Computed values

* In2AgSn (space group P4/mmm), on the lattice of In2CuSn: DFT (PBE) density of states within about 0.2 eV of the Fermi level 0.384 states/eV per atom, mean Fermi velocity 8.325 10⁵ m/s
* SiO2 (space group P6222), +2.4% biaxial strain in the (0001) plane: non-SCC DFTB (tight binding) energy relative to the unstrained cell 6.423 meV/atom, mean in-plane stress, positive in tension 3.307 GPa
* cubic ordered Mg0.75Zn0.25O (space group Pm-3m), uniaxial [110] strain of -0.5%: rigid-ion Morse (force field) volume 9 Å³/atom
* cubic ZrNi4Zn (space group F-43m): DFT (PBEsol) density of states within about 0.2 eV of the Fermi level 0.614 states/eV per atom